1. amorphous HfO<sub>2</sub> with 6.7×10¹⁴ OH/cm², reaction HfCl4 → HfCl3* + Cl* at a full inhibitor layer of CF3C2H4SH (bound by CF3C2H4SH + OH* → C3H4SF3* + H2O; 3.3 per nm²), 1.19 nm² periodic slab model: optB88-vdW//r²SCAN+rVV10 (remark: not checked against measurements; one patch of a glass that a learned potential made) reaction energy (from the separated reactants to the adsorbed products) -0.60 eV